First-principles data

Crystal	Space group	measured	Functional	Result
Ca2AuN	Cmcm	-	r2SCAN+rVV10	calculated density 6.24 g/cc; decomposition energy ΔEd (compound minus competing phases) -36 meV/atom; cohesive energy 4.19 eV per atom; N(EF) 0.08 per eV per atom
Ni11Zr36N12I	Pmm2	-	DFT (r2SCAN)	calculated density 7.15 g/cc; decomposition energy ΔEd (compound minus competing phases) 32 meV/atom; cohesive energy 6.27 eV per atom; N(EF) 0.53 per eV per atom
LiBiAl6V8O32	R3	-	r2SCAN+rVV10	calculated density 3.71 g/cc; decomposition energy ΔEd (compound minus competing phases) 169 meV/atom; cohesive energy 5.82 eV per atom
TaO5P	P212121	-	DFT (r2SCAN)	calculated density 4.83 g/cc; decomposition energy ΔEd (compound minus competing phases) -176 meV/atom; cohesive energy 6.43 eV per atom
ordered WTe0.5Se1.5	Pm	-	r2SCAN+rVV10	calculated density 9.03 g/cc; decomposition energy ΔEd (compound minus competing phases) 34 meV/atom; cohesive energy 5.00 eV per atom; N(EF) 0.12 per eV per atom
TiAl3-type Ga3Hf	-	-	DFT (r2SCAN)	calculated density 9.59 g/cc; decomposition energy ΔEd (compound minus competing phases) -37 meV/atom; cohesive energy 4.13 eV per atom; N(EF) 0.24 per eV per atom
ZnB2O4	R-3	ZnB2O4 (phase not stated): density 4.2 g/cm³ (single crystal)	DFT (r2SCAN)	calculated density 4.25 g/cc; decomposition energy ΔEd (compound minus competing phases) 85 meV/atom; cohesive energy 5.87 eV per atom
Mo4CsN5	P4/mmm	-	DFT (r2SCAN)	calculated density 6.49 g/cc; decomposition energy ΔEd (compound minus competing phases) 345 meV/atom; cohesive energy 4.94 eV per atom; N(EF) 0.38 per eV per atom
RbZrAsSe	R3m	-	DFT (r2SCAN)	calculated density 4.96 g/cc; decomposition energy ΔEd (compound minus competing phases) 75 meV/atom; cohesive energy 4.25 eV per atom
Ni2Li2B	Immm	-	DFT (r2SCAN)	calculated density 4.16 g/cc; decomposition energy ΔEd (compound minus competing phases) 60 meV/atom; cohesive energy 3.89 eV per atom; N(EF) 0.20 per eV per atom
MoSnO4F2	P-1	-	r2SCAN+rVV10	calculated density 5.29 g/cc; decomposition energy ΔEd (compound minus competing phases) 26 meV/atom; cohesive energy 5.03 eV per atom
Hf3N4	I-43m	Hf3N4 (cubic (c-Hf3N4), I-43d): density 13.06 g/cm³	DFT (r2SCAN)	calculated density 10.52 g/cc; decomposition energy ΔEd (compound minus competing phases) 112 meV/atom; cohesive energy 7.23 eV per atom
Be7HgTe8	R3m	-	r2SCAN+rVV10	calculated density 5.59 g/cc; decomposition energy ΔEd (compound minus competing phases) 38 meV/atom; cohesive energy 3.37 eV per atom
PtZn30Te24S5	C2	-	HSEsol	calculated density 5.71 g/cc; decomposition energy ΔEd (compound minus competing phases) 68 meV/atom
Al2HfO5	Cmcm	-	DFT (r2SCAN)	calculated density 5.89 g/cc; decomposition energy ΔEd (compound minus competing phases) 99 meV/atom; cohesive energy 6.88 eV per atom
Fe2O13N4	C2	-	r2SCAN+U+rVV10	calculated density 2.76 g/cc; decomposition energy ΔEd (compound minus competing phases) 16 meV/atom